Calculated properties

Substitutional Ru on the Si sublattice paired with a single Si vacancy in Ru2Si in Pnma, #62 was studied in RPBE + transition-state theory with r2SCAN vibrations (remark: the same calculation in r2SCAN missed its lab check on diffusion in compounds; its lowest form is Ru vacancy plus 2 × Ru on Si's site; a lower path may exist), where its log10 Dd ∥ a (defect diffusivity in cm²/s, T = 300 °C) equals -30.2.

An ordered monolayer of the carboxylic acid C5H10O2 (R-COOH → RCOO* + H*, R = butyl, H* on a surface anion) on adsorbate-free α-Al2O3(0001) (coverage 5.11 molecules nm⁻², 1 per surface cell) was studied in r2SCAN+rVV10 on rev-vdW-DF2 geometries (remark: not checked against measurements), where its per-molecule reaction energy ΔEr (from the uncoated surface and gaseous reactant, ΔEr < 0 favorable) equals -2.56 eV.

an As_2O≡Ga• centre near the interface of Al2O3 on Ga-terminated GaAs(001) (0.8 Å into the GaAs from interface 1, the upper cation-terminated (001) face of GaAs against Al2O3, total charge 0, reaction: Ga-H + H′2 → Ga-H′ + HH′) was studied in HISS (remark: one path at one site in one model; the start was held apart, and is no minimum; not checked against measurements), where its EFS − EIS equals -1.03 eV.

Within DFT (r2SCAN), the (10-14) symmetric tilt boundary about the [1-210] axis in hexagonal close-packed Zr (remark: not checked against measurements; r2SCAN puts another bulk phase lower; may depend on the cell's size; the boundary is a wide layer) is found to have a work of separation relative to the crystal's relaxed free surfaces of 3.06 J/m^2.

An interstitial oxygen atom in Ni5Al3 in Cmmm, #65 (with b the longer of the a and b axes) was studied in RPBE + defect scattering theory (remark: not checked against measurements), where its direction-averaged residual resistivity per atomic percent in the dilute limit equals 22.3 μΩ cm per at.%.

Within HSE06-D3//r2SCAN+rVV10, SiHCl3 on fluorinated β-Ga2O3(010) (2.9 terminal F and 8.7 bridging F per nm²) (molecular adsorbate, areal density 0.73 nm⁻²) (remark: not checked against measurements; the surface is metastable, as it has a lower form; at best metastable, as a reacted form is lower in r2SCAN+rVV10) is found to have an energy of adsorption, negative when adsorption is favorable of -0.83 eV.

Within PBEsol on HSE06 geometries, an oxygen vacancy in monoclinic ZrO2 in P21/c, #14 (charge +1, spin 1/2, on the O site with 3 Zr at a mean 2.09 Å, about C1 symmetry, nucleus: O with 4 Zr at 2.10 to 2.28 Å, 4.98 Å from the atom with the most spin) is found to have an a_iso(¹⁷O) of -5.51 MHz, an axial component of the ¹⁷O hyperfine tensor, (A∥ − A_iso)/2 of -1.32 MHz and a ∫(ρ↑ − ρ↓) dV over the atom's Voronoi cell of 0.010 electrons.

Within a mean-field microkinetic model on rev-vdW-DF2 (worse than guessing on published processes), thermal ALD of RhSi on Si-terminated MnP-type RhSi(011) (axes b < a < c) from [RhCl(CO)2]2, then SiHCl3, then H2 (doses: 10 Pa for 2 s then 100 Pa for 10 s then 100 Pa for 10 s, with 5 s purges) (remark: this model missed its lab check; growth from the precursor alone may be false; the model has no sink for the precursor's carbon, so any that stays limits growth; saturation is unsure, as dense layers rebuild the surface; unlimited, CVD-like growth from an endless supply of gas, off the film's composition; the amount may depend on the film's assumed reach) is found to have a net Rh growth per cycle at 400 °C of 28 atoms/nm² and a net Si growth per cycle at 400 °C of 17 atoms/nm².